Simulation summary

ωB97M(2)//PBE0-D3(BJ) predicts that the gas-phase reaction [Cd(NEtMe)2]2 → 2 Cd(NEtMe)2 (remark: not checked against measurements) has a dissociation enthalpy at 298 K of 152.1 kJ/mol. DFT-r2SCAN gives Al2Pt3Sr (space group #191) (remark: not checked against measurements; the lattice has imaginary phonons at 295 K in one or more functionals) a product ρλ of resistivity and mean free path (constant mean free path, along a) of 34.7 ×10⁻¹⁶ Ω m², a product ρλ of resistivity and mean free path (constant mean free path, along c) of 7.33 ×10⁻¹⁶ Ω m² and a product ρλ of resistivity and mean free path (constant mean free path, averaged over directions) of 15.5 ×10⁻¹⁶ Ω m². DD-RSH-CAM gives P_B in boron nitride (BN) (space group #216) (remark: a further charge may be stable) a highest stable charge of 2 e and a lowest stable charge of 0.00 e. PBEsol ΔSCF on r²SCAN+rVV10 geometries predicts that an N atom (in C4H12NSi; bonded to 2 C and Si, and to Al of the surface) of reacted SiH3(NEt2) (split into C4H12NSi (on Al and O) and H (on Al)) on clean α-Al2O3(0001) (adsorbate coverage of 0.73 per nm²) (remark: not checked against measurements; other products may be lower) has a core-level N 1s binding-energy shift (relative to N bonded to 2 C and Si in gaseous SiH3(NEt2)) of 0.45 eV. rev-vdW-DF2//r²SCAN+rVV10 predicts that the reaction HfCl4 → HfCl3* + Cl* at a full inhibitor layer of ethanol (bound by EtOH → C2H5O* + ½ H2; 4.7 per nm²) on clean Cu(111) (lateral cell area: 1.48 nm²) (remark: not checked against measurements; includes a rearrangement of the surface; the inhibitors move aside, over an unknown barrier) has a reaction energy (from the separated reactants to the adsorbed products) of -2.32 eV. r²SCAN with semicore states gives an O atom (bonded to 1 In and 2 Zn at 1.91 to 2.03 Å) in amorphous InGaZnO4 (cooled at 270 K/ps) (defect-free, quenched sample 3) (remark: such values missed their lab check; a learned potential made the glass) a quadrupole coupling C_Q of ¹⁷O of 4.65 MHz. PBEsol (partly with r²SCAN force constants) + T-matrix and Boltzmann transport gives interstitial H in β-Ga2O3 (space group C2/m) (charge +1, no free-carrier scattering, 1e20 defects/cm³) (remark: the same calculation in r2SCAN missed its lab check on dopants that give free carriers; the defect's scattering is probably a little low; rough, as an atom is too loosely held to be harmonic) a mean phonon-defect scattering rate from the force-constant change alone (1.5 THz) of 1.4 ns⁻¹, a mean phonon-defect scattering rate from the force-constant change alone (2 THz) of 41 ns⁻¹, a mean phonon-defect scattering rate from the force-constant change alone (3 THz) of 21 ns⁻¹, a mean phonon-defect scattering rate from the force-constant change alone (4 THz) of 35 ns⁻¹ and a mean phonon-defect scattering rate from the force-constant change alone (6 THz) of 55 ns⁻¹. TASK gives oxygen vacancy (V_O) in the vicinity of the Al2O3/Si(001) interface (Al2O3/Si(001) interface 1 (upper Si face), 1.4 Å into the a-Al2O3, site coordinated by 2 Al and 1 Si) (remark: one site in one model; a nearby site is lower; a lower state of another sort isn't counted; the same calculation in HSE06 missed its lab check) a transition level above valence band of Si (+1/0) of 0.49 eV. LAK on r²SCAN geometries predicts that the O atom (of those within 4 Å) whose 1s level changes most at an O vacancy holding one H (charge +1) in amorphous Ga-Zn-O with Ga:Zn = 1:5 (remark: such values missed their lab check; a learned potential made the glass; some sites include a lasting rearrangement of the glass) has a size of the quadrupole coupling C_Q of ¹⁷O (mean over 6 sites) of 3.83 MHz, a size of the quadrupole coupling C_Q of ¹⁷O (lowest of 6 sites) of 1.96 MHz, a size of the quadrupole coupling C_Q of ¹⁷O (highest of 6 sites) of 5.75 MHz and a scatter (1σ) of the size of the quadrupole coupling C_Q of ¹⁷O (over 6 sites) of 1.57 MHz. rev-vdW-DF2 gives CCCC(a) → CCC(a) + C(a) on the iridium (211) surface (remark: not checked against measurements) a reaction energy (each species adsorbed separately) of -0.14 eV. ωB97M-V//ωB97X-D3(BJ) predicts that the gas-phase dissociation NbMe5⁻ → NbMe4⁻ + CH3 (remark: not checked against measurements) has a dissociation energy at 0 K of 2.08 eV. LAK gives Sc2AlSi2 (space group P4/mbm) (r2SCAN structure) a mean Fermi velocity of 5.21 ×10⁵ m/s. r²SCAN + T-matrix and Boltzmann transport gives Ge_Si in β-trisilicon tetranitride (space group #176) (defect charge -2, off-center Ge resembling an interstitial next to a vacancy, scattering by free carriers excluded, 1e20 defects per cm³, mean over crystal directions) (remark: this method missed its lab check on dopants that give free carriers; the defect's scattering is probably a little low; may not be converged in the phonon mesh; this method makes the pure crystal's conductivity far too high) a lattice thermal conductivity at 300 K (with only the defect's force-constant change) of 102 W/(m K). r²SCAN with semicore states predicts that an O atom (bonded to 3 In and 1 Zn at 1.94 to 2.33 Å) in amorphous InGaZnO_x (In/Ga/Zn molar ratio 3/1/2) (melt-quench model no. 1, without defects) (remark: such values missed their lab check; a learned potential made the glass) has a quadrupole coupling C_Q of ¹⁷O of 1.71 MHz. r²SCAN + T-matrix and Boltzmann transport gives La_Al in zinc-blende aluminium arsenide (space group #216) (with 1 × 10²⁰ cm⁻³ of charge-neutral defects) (remark: this method missed its lab check) a lattice thermal conductivity at 300 K (free paths limited by boundaries to 20 nm) of 6.81 W/(m K), a lattice thermal conductivity at 300 K (free paths limited by boundaries to 100 nm) of 13.3 W/(m K) and a lattice thermal conductivity at 300 K (free paths limited by boundaries to 1000 nm) of 19.5 W/(m K). r²SCAN+rVV10 gives the reaction NH3 → NH2* + H* (dissociative adsorption) on bare Mo(110) (1.12 nm² cell) a zero-point correction to the activation barrier (from the adsorbed state) of -0.19 eV, a zero-point correction to the transition-state energy (relative to the separated reactants) of -0.09 eV, a zero-point correction to the adsorption energy before reaction of 0.10 eV and a zero-point correction to the reaction energy (from the separated reactants to the product) of -0.04 eV.